amorphous SiO₂ surface bearing 4.1 OH groups per nm², reaction O-H* + HfCpCl3 → O-Hf(C5H5)Cl2* + HCl (HfCpCl3 = trichloro(cyclopentadienyl)hafnium) at a full inhibitor layer of (dimethylamino)trimethylsilane (bound by SiMe3(NMe2) + H* → SiC3H9* + C2H7N; 2.8 per nm²), cell footprint 1.45 nm², gas pressure set to 10 Pa
functional: transition-state theory on rev-vdW-DF2//r2SCAN+rVV10
remark: not checked against measurements; one patch of a glass that a learned potential made; the slab has a lower form; with estimated vibrations
log10 of the rate constant of the reaction from the adsorbed state in s⁻¹ (250 °C): -9.2